DFT results

titanium nitride TiN (space group Fm-3m, cubic), W dissolved, chemical potentials bounded by the elemental phases or spontaneous vacancy formation, competing compounds not considered | r2SCAN (remark: this method missed its lab check) | equilibrium activation energy for diffusion by the Ti vacancy mechanism, relative to its most stable site (Ti-rich limit): 6.37 eV | activation energy for Ti-vacancy-mediated diffusion at equilibrium under N-rich conditions, referenced to the most stable site: 4.16 eV
one Cr atom on free-standing graphene with a divacancy whose 4 rim atoms are each terminated by one H | r2SCAN+rVV10 (remark: this method missed its lab check; a lower state that displaces an atom of the sheet isn't counted) | E_sheet + E_free atom − E_sheet+atom at the most stable site: 0.78 eV | energy relative to bulk Cr at its deepest site: 2.97 eV | energy at the most stable site relative to an adatom on the pristine sheet: -0.36 eV
cyclo[CH2CH2CH2CH2CH2CH2] adsorbed on Co(0001) | rev-vdW-DF2 (remark: this method missed its lab check) | adsorption energy ΔE_ads (exothermic negative): -0.58 eV | reaction energy of formation from gaseous CH4 and gaseous H2: 3.23 eV
the gas-phase reaction Mn(tfac)2 → Mn(tfac) + tfac, tfac: trifluoroacetylacetonato | r2SCAN-D4//PBE0-D3(BJ) (remark: not checked against measurements) | bond-breaking enthalpy at 298 K: 441.3 kJ/mol
a free-standing (101) film of 2 cation layers cut from tetragonal (P42/nmc) Hf0.5Zr0.5O2, indexed on a 3.6 × 3.6 × 5.2 Å cell, Hf and Zr in alternate planes, in-plane lattice relaxed, with areas as cut, bare | HSE06 on r2SCAN+rVV10 geometries (remark: not checked against measurements; the film left that phase as it relaxed, and what it became depends on the search) | surface excess energy per unit area relative to the parent crystal, averaged over both sides: 0.750 J/m² | ΔE vs. bulk monoclinic (P21/c): 652.7 meV per cation | vacuum-level difference ΔE_vac between the two sides (absolute value): 0.00 eV
[ReO2F2(OH)(H2O)] dissolved in water, S = 0 state in a distorted octahedral environment | B3LYP-D4/C-PCM with no outer waters | shortest Re–F bond distance: 1.907 Å | longest Re–F bond length: 1.957 Å | shortest bond length from Re to oxo: 1.692 Å | longest bond length from Re to oxo: 1.698 Å | Re–OH bond length: 1.876 Å | Re–O(H2O) bond length: 2.305 Å
one He atom on free-standing monolayer h-BN with a six-atom hole (one ring) whose 6 rim atoms each carry one H | transition-state theory on rev-vdW-DF2 on r2SCAN+rVV10 geometries (remark: not checked against measurements; rough, by a factor of ten or more; no tunnelling) | log10(rate/s⁻¹) for single-pore barrier crossing from the gas (p = 1 bar, T = 25 °C): -1.3 | log10(rate/s⁻¹) for single-pore barrier crossing from the gas (p = 1 bar, T = 400 °C): 3.4
metal-insulator-metal stack (amorphous HfO2, TaN(001) electrodes, O excess of 4.8 atoms/nm²), O atom (bonded to 4 Hf at 2.06 to 2.56 Å; 3.8 Å into the amorphous HfO2 from the electrode's outer plane) in a stack | PBEsol ΔSCF on r2SCAN geometries (remark: atoms' shifts narrowly missed their lab check; one small model of the interface; the stack has a lower, rebuilt form; the oxide's binding energies are probably too high) | O 1s binding energy relative to the Fermi level, calibrated to one measured line: 531.46 eV
c-Si, interstitial Au atom (Au_i), total spin moment of 1 μB in the 0 charge state and 0 μB in the -1 charge state, with a metastable structure in the 0 charge state | r2SCAN (remark: one charge is never the lowest (negative U); this method missed its lab check) | E(0/-1) - E_VBM: 0.72 eV | E_CBM - E(0/-1): 0.06 eV
a-In-Zn-O (cation ratio In:Zn = 1:2), O atom (bonded to 1 In and 3 Zn; 3.30 Å from the defect) at interstitial H (charge +1; as a hydroxyl; nearest metals Zn at 2.3 Å, In at 2.6 Å, In at 2.8 Å, In at 2.9 Å and Zn at 3.2 Å) | r2SCAN (remark: not checked against measurements; a learned potential made the glass; without the cell's charged background, about 0.2 eV higher per unit of positive charge; with the core hole its sign may differ) | O 1s BE shift (initial state only) vs. mean O BE of the defect-free film: 0.73 eV | ΔE_B(O 1s, initial state) with respect to the same site in the defect-free cell: 0.36 eV
LiRh3 (space group Imm2), axes a < c < b | RPBE + Boltzmann transport with electron-phonon scattering (remark: the same calculation in r2SCAN missed its lab check) | phonon-limited electrical resistivity along a at 295 K: 8.85 uOhm cm | ρ_ph along the b axis at 295 K: 21.4 uOhm cm | c-axis phonon-limited resistivity at 295 K: 14.0 uOhm cm | resistivity due to phonon scattering at T = 295 K (1/σ_avg, with σ averaged over directions): 13.0 uOhm cm | λ_mfp at 295 K, from ρλ/ρ_e-ph: 5.08 nm
clean Si(001)-2×1, neutral Sn atom on Si's site, 2.36 nm² cell | r2SCAN+rVV10 (remark: this method missed its lab check) | E_seg(9→6), negative = favourable: -0.02 eV
O vacancy with added S near the amorphous Al2O3/amorphous InGaZnO4 interface, 0.4 Å deep in a-Al2O3, measured from interface 2 | HISS (remark: one site in one model; includes a wider rearrangement of the stack; an unsure charge correction; a lower structure may be missing; its depth differs with its charge; not checked against measurements) | passivation reaction energy (negative if exothermic) exchanging atoms with orthorhombic S8 (Fermi level at mid-gap of amorphous InGaZnO4): -0.10 eV | ΔE_rxn for passivation from H2S releasing H2 (exothermic negative), at mid-gap E_F of amorphous InGaZnO4: 0.39 eV
hydroxylated monoclinic ZrO2(-111), with 4.5 bridging OH per nm², reaction O-H* + Ru(EtCp)2 → O-Ru(EtCp)* + EtCpH (Ru(EtCp)2 = bis(ethylcyclopentadienyl)ruthenium) at a full inhibitor layer of acetylacetone (enol) (bound by Hacac + OH* → C5H7O2* + H2O; 3.0 per nm²), less one molecule per cell,, 1.33 nm² cell, gas at 10 Pa | transition-state theory on rev-vdW-DF2//r2SCAN+rVV10 (remark: not checked against measurements; no saddle was found; the products lie above the transition state; the reference layer relaxed to a lower form; with estimated vibrations) | log10 of the reaction probability at 250 °C: -19.4
H⁻ + WHF4⁺ ion-pair channel of gas-phase WH2F4 under electron impact | ωB97M-V//ωB97X-D3(BJ) (remark: not checked against measurements) | E_th (thermochemical, 0 K): 10.30 eV
pair of neutral C and Hg atoms in vacuum, head-on impact, CM-frame energies, lowest electronic state obtained | scalar-relativistic ωB97M-V (remark: not checked against measurements) | closest-approach distance at 1000 eV: 0.4571 Å | closest-approach distance at 3000 eV: 0.303 Å
4H-SiC, Co incorporated on the Si sublattice (CoSi), 4H polytype, Si(h) site, q = +1, no phonon-carrier scattering, defect concentration 1×10²⁰ cm⁻³, directionally averaged | PBEsol (partly with r2SCAN force constants) + T-matrix and Boltzmann transport (remark: the same calculation in r2SCAN missed its lab check on dopants that give free carriers; the defect's scattering is probably a little low; from a small supercell, whose images affect the defect strongly) | drop in κ_lat at T = 300 K: 48 % | additional thermal resistivity at 300 K: 2.2 m K/kW
OH-terminated α-Al2O3(0001) with a bridging-OH coverage of 15.3 per nm², reaction O-H* + B2H6 → O-B2H5* + H2 (first ligand exchange), 1.37 nm² surface cell | ωB97M-V//r2SCAN+rVV10 (remark: not checked against measurements) | E_ads of the unreacted molecule (negative = bound): -0.42 eV | energy change from the separated reactants to the separated products, at the energetically preferred site found: -0.90 eV
clean RuAl(110), surface Al atom (bonded to 6 Ru and 4 Al, and to W of the adsorbate; 0.1 Å below the adsorbate-free surface's top heavy atom) beside reacted W(CO)6 (split into C4O4W (on Al and Ru) and 2 × CO (on Ru)), areal coverage of 1.00 per square nanometer | PBEsol ΔSCF on r2SCAN+rVV10 geometries (remark: its lab check passed, but had no case like this; other products may be lower) | Al 2p3/2 binding energy shift relative to the substrate peak: 0.21 eV
elementary step Al(C2H5)I2* + * → Al(C2H5)I* + I* on θ-CuAl2(001) with Al termination | optB88-vdW//rev-vdW-DF2 (remark: this method puts whole depositions too far uphill) | ΔE_rxn (species adsorbed separately): 0.09 eV
EtOH adsorbed on amorphous Si3N4 with 4.3 NH2 and 4.3 NH per nm², non-dissociative adsorption, θ = 0.86 nm⁻² | RPA@PBEsol//r2SCAN+rVV10 (remark: not checked against measurements; one small patch, and a learned potential made the glass; the surface is metastable, as it has a lower form) | adsorbate binding energy E_b (more negative = stronger binding): -0.64 eV
clean Si0.75Ge0.25(001)-2×1, band of the rock of SiH2 bonded to two Si (mixed with the motion of the slab's own bonds; torsion of SiH2 bonded to Si; the lower in wavenumber of 2 such; one mode per cell) at the reacting site after the step Si2H6(g) → Si2H5* + H* (at the two atoms of one dimer (bare Si and bare Si)), cell area 2.4 nm² | rev-vdW-DF2 (remark: not checked against measurements; the product may have lower forms; less sure, as it couples to atoms that were held) | IR intensity per cell from the dynamic dipole normal to the surface: 0.9 km/mol
TaI(ads) on nitrogen-terminated ε-TaN(10-11) | optB88-vdW//rev-vdW-DF2 (remark: the same calculation in rev-vdW-DF2 missed its lab check) | formation energy (reference species: Ta(s), HI(g), H2(g)): -1.45 eV
reaction CH3N(CH)CH2* + O* → CH3N(C)CH2* + OH* on the Mo(110) surface | harmonic transition-state theory on r2SCAN+rVV10//rev-vdW-DF2 (remark: the same calculation in rev-vdW-DF2 missed its lab check on barriers) | log10 of the forward rate constant in s⁻¹ at 200 °C, per site at unit coverages: 0.9 | log10 of the forward rate constant in s⁻¹ at 300 °C, per site at unit coverages: 3.0 | log10 of the forward rate constant in s⁻¹ at 400 °C, per site at unit coverages: 4.5 | log10 of the reverse rate coefficient in s⁻¹ per surface site at 300 °C, for unit coverages of the reacting species: 9.8